Simulation summary

r²SCAN predicts that the (11-22) facet of Y4ZrSi3 (space group P-31m) has a work function of 3.31 eV.

r²SCAN gives the (100) facet of Ti5CoSb2 (space group I4/mcm) a work function of 4.01 eV.

r2SCAN+rVV10 gives the (10-10) facet of Tm10In3Sb3 (space group P-62m) a work function of 4.21 eV.

r²SCAN predicts that the (101) facet of TiMoB (space group Cmcm) has a work function of 4.50 eV.

r2SCAN+rVV10 gives the (101) facet of SrRh2Sb2 (space group P4/nmm) a work function of 3.27 eV.

r2SCAN+rVV10 predicts that the (10-17) facet of SmThN2 (space group R-3m) has a work function of 2.52 eV.

r²SCAN predicts that the (20-21) facet of BaRh3Ga2 (space group P6/mmm) has a work function of 3.48 eV.

r²SCAN gives the (111) facet of Y2S (space group P4/nmm) a work function of 2.75 eV.

r²SCAN predicts that the (310) surface of Hf4ZrN4 (space group I4/m) has a work function of 2.80 eV.

r²SCAN gives the (310) facet of Y3Zn4Si4 (space group Immm) a work function of 3.08 eV.

r²SCAN predicts that the (100) surface of Nb8Fe (space group Fmmm) (no spin) has a work function of 4.44 eV.

r2SCAN+rVV10 gives the (010) surface of CaAg (space group Cmcm) a work function of 2.77 eV.

r²SCAN predicts that the (20-1) facet of Pd4AuB (space group C2/m) has a work function of 4.72 eV.

r²SCAN gives the (112) facet of Fe3Co4Al (space group P4/mmm) a work function of 4.86 eV.

r²SCAN predicts that the (011) facet of MgCoNi (space group Imma) has a work function of 3.42 eV.

r²SCAN gives the (011) facet of Sr2MgGe2N2 (space group P21/m) a work function of 3.00 eV.